DFT results

Sm2O2Te [I4/mmm] by HSE06+D3 => D_calc 7.85 g/cm^3, ΔE vs. competing phases -177 meV per atom
orthorhombic lanthanum monogermanide [Pnma] by DFT (r2SCAN) => D_calc 6.52 g/cm^3, ΔE vs. competing phases 16 meV per atom, cohesive energy per atom 4.83 eV per atom, density of states at the Fermi energy 0.74 per eV per atom
tetragonal V3Te2 [I4/mmm] by DFT (r2SCAN) => D_calc 6.46 g/cm^3, ΔE vs. competing phases 248 meV per atom, cohesive energy per atom 3.97 eV per atom, density of states at the Fermi energy 0.52 per eV per atom
tetragonal Cs3Na(O2)4 [I-42m] by r2SCAN+rVV10 => D_calc 3.71 g/cm^3, ΔE vs. competing phases 46 meV per atom, cohesive energy per atom 3.13 eV per atom
triclinic CaLa8Sc7O24 [P-1] by DFT (PBEsol) => D_calc 5.77 g/cm^3, ΔE vs. competing phases 38 meV per atom, density of states at the Fermi energy 0.45 per eV per atom
OII-hafnium oxide by DFT (r2SCAN) => D_calc 11.76 g/cm^3, ΔE vs. competing phases 116 meV per atom, cohesive energy per atom 7.70 eV per atom [lab value: HfO2 (phase not stated): density = 10.2 g/cm³, cohesive energy = 7.98 eV per atom (atomization enthalpy at 298 K, from measured heats, thermochemical cycle)]
Bi2Te3 [P21/m] by r2SCAN+rVV10 => D_calc 7.25 g/cm^3, ΔE vs. competing phases 34 meV per atom, cohesive energy per atom 2.75 eV per atom [lab value: Bi2Te3 (R-3m): cohesive energy = 2.34 eV per atom (heats of formation); Bi2Te3 (tetradymite structure, R-3m): density = 7.86 g/cm³ (from X-ray cell)]
rock-salt strontium polonide by r2SCAN+rVV10 => D_calc 6.23 g/cm^3, ΔE vs. competing phases -368 meV per atom, cohesive energy per atom 3.96 eV per atom [lab value: density = 6.3 g/cm³ (halite type)]